Calculated properties

| Formula | Space group | Case | Method | Remark | ⁷³Ge NQCC (eQV_zz/h) [MHz] | Nuclear quadrupole coupling asymmetry η | Site spin magnetisation (Voronoi-cell integration) [electrons] | s-orbital spin population in the atom's PAW sphere [electrons] | p-projected spin magnetization within the atom's PAW sphere [electrons] | d-orbital spin population in the atom's PAW sphere [electrons] |
|---|---|---|---|---|---|---|---|---|---|---|
| α-quartz germanium(IV) oxide | P3_121, No. 152 | vacancy–fluorine complex (V_O–F_O), charge 0, spin 1/2, about C1 symmetry, nucleus: Ge with 2 O at 1.78 to 1.79 Å, 2.77 Å from the atom with the most spin | HSE06 | this charge is never the stable one | -88.6 | 0.75 | 0.275 | 0.132 | 0.071 | 0.005 |